Simulation summary

Q: What does r²SCAN ΔSCF on HSE06 geometries give for an O atom (bonded to 2 Si at 1.62 Å with an angle of 158°; 5.4 Å into the amorphous SiO2 from the interface) in a stack of SiO<sub>2</sub>/Si<sub>0.25</sub>Ge<sub>0.75</sub>(001) stack (unstrained substrate) (remark: atoms' shifts narrowly missed their lab check; one small model of the interface; the alloy is an ordered stand-in)?
A: The O 1s chemical shift from the average binding energy in the bulk-like region of the amorphous SiO<sub>2</sub> is 0.17 eV.